Compound	Symmetry	Case	Functional	Result
Ca4PBr5	C2/m	Sb substituting for P, 1 in 4	DD-r2SCANH	calculated widest gap near the Fermi level 3.825 eV; calculated gap between filled and empty levels 3.825 eV
Cu2Ag4Au2Al	Cm, no. 8	-	GGA-PBEsol	calculated band gap 0.00 eV
wurtzite ZnSe	P63mc	Pd substituting for Zn, 1 in 18	r2SCAN meta-GGA	lattice constant a 4.011 Å; lattice constant c 6.557 Å; mean distance from the doped site to its 4 nearest neighbours 2.512 Å; change in volume per atom 0.373 %
BaLa2Co	P-3m1, no. 164	-	GGA-PBEsol	density of states within about 0.2 eV of the Fermi level 1.054 states/eV per atom; mean Fermi velocity 2.555 10⁵ m/s; shear modulus (Hill average) 9.75 GPa; Young's modulus (Hill average) 25.52 GPa; elastic constant C11 45.14 GPa; elastic constant C12 19.73 GPa